{"compound": "nickel disilicide (NiSi₂)", "space_group": "Fm3̄m", "system": "added Co atom, in a Ni site, the original Ni pushed off it", "method": "r2SCAN", "remark": "the real crystal may never be dilute in its defects", "distance from the Co defect atom to the nearest Ni site of the perfect lattice [Å]": 0.02}